Formula; Space group; Theory; Result
Hf2S; P63/mmc; r²SCAN; "N(E_F) including spin-orbit coupling 0.41 per eV per atom; atomisation energy per atom including spin-orbit effects 6.16 eV atom⁻¹"
tetragonal La₂SnO₂; I4/mmm, tetragonal; r²SCAN; N(E_F) including spin-orbit coupling 0.30 per eV per atom